{"formula": "YB12", "sg": "Fm-3m", "xc": "SCAN", "remark": "doubtful: it includes the strain energy of another functional's geometry", "formation energy [eV/atom]": -0.3}
{"formula": "TaAg2Al5", "sg": "I4/mmm", "xc": "r2SCAN", "density [g/cm³]": 6.785, "mean distance to the nearest neighbour [Å]": 2.711, "lattice constant a [Å]": 3.878, "lattice constant c [Å]": 17.30, "mean distance from the Ag site to its 12 nearest neighbours [Å]": 2.925}
{"formula": "Na2TlBr3", "sg": "Immm", "xc": "PBEsol", "transverse speed of sound in a polycrystal [km/s]": 1.425, "elastic Debye temperature [K]": 153.4}
{"formula": "CH4N2O", "sg": "P4/nmm", "xc": "HSE06+D3(BJ)", "theoretical smallest direct gap [eV]": 6.327}
{"formula": "Ag3GeF7", "sg": "R3m", "xc": "TASK", "mean electron effective mass [m_e]": 0.53}
{"formula": "La2Ni3MnSi4", "sg": "P-4m2", "case": "cell parameters taken from La2Ni3MnGe4", "xc": "HSE06", "net magnetic moment [μB/atom]": 0.4}
{"formula": "C4H12Br6O4Ta2", "sg": "P-1", "case": "P = 1 GPa", "xc": "r2SCAN+D3(BJ)-ATM+SOC", "remark": "doubtful", "hole mass (harmonic mean over directions) [m_e]": 4.444}
{"formula": "Ba3OS2", "sg": "P-3m1", "case": "P-3m1 site ordering, fraction of unlike pairs = 17%", "xc": "PBEsol", "energy relative to the P-3m1 order with 33% unlike pairs [meV/atom]": -0.754}
{"formula": "InGaB2As4", "sg": "Cm", "case": "at 2.5 GPa", "xc": "r2SCAN", "onset of strong absorption (10 per μm) [eV]": 2.343, "reflectance at 589 nm [%]": 35.81, "refractive index at 589 nm": 3.963, "extinction coefficient at 589 nm": 0.252, "refractive index at 193 nm": 1.624, "extinction coefficient at 193 nm": 2.930}
{"formula": "HfZrSn2S8", "sg": "P2/m", "case": "[100], [010] shear strain component = +2.25%", "xc": "HSE06+D3", "mean distance to the nearest neighbour [Å]": 2.527, "shortest distance from S to its first shell of neighbours [Å]": 2.521, "longest distance from S to its first shell of neighbours [Å]": 2.607}
{"formula": "BaHSI", "sg": "P6_3mc", "xc": "LDA", "formation energy [eV/atom]": -1.6}
{"formula": "Pt6FeCo5", "sg": "Immm", "xc": "TASK", "net magnetic moment [μB/atom]": 1.4}
{"formula": "In2GaP2As", "sg": "Cm", "xc": "GW (G₀W₀@r2SCAN)", "theoretical smallest direct gap [eV]": 1.236}
{"formula": "NaMoGa2F6", "sg": "Fm-3m", "xc": "HSE06", "density [g/cm³]": 3.956, "mean distance to the nearest neighbour [Å]": 2.260, "lattice constant a [Å]": 8.551, "mean distance from the Ga site to its 12 nearest neighbours [Å]": 3.025}
{"formula": "Mn6S4SeTe", "sg": "Cm", "case": "+1% uniaxial strain along [001]", "xc": "PBEsol", "remark": "not the ground state", "density of states within about 0.4 eV of the Fermi level [states/eV per atom]": 0.624, "spin polarisation near the Fermi level [%]": -21.89, "largest spin moment on one atom [μB]": 4.192, "energy relative to the unstrained cell [meV/atom]": 0.240, "uniaxial stress, positive in tension [GPa]": 0.389}
{"formula": "Cs2PdH6", "sg": "Fm-3m", "case": "cell parameters taken from Rb2PdH6", "xc": "SOGGA", "bulk modulus [GPa]": 25}